PET-MAD-S 1.6+D3(BJ) (machine-learned potential) run on normal spinel magnesium gallate, +3% biaxial strain in the (001) plane finished: mean atomic volume = 10.5 Å^3/atom
MACE-MPA-0 (machine-learned potential) run on rhombohedral AsBGaP (R3m, No. 160) finished: mean atomic volume = 17.2 Å^3/atom
LDA run on CdHgZnTe3 (Imm2) finished: mean atomic volume = 31.5 Å^3/atom
PBE+D3 run on tetragonal Ba2O3 (I4_1md, No. 109) finished: mean atomic volume = 19.6 Å^3/atom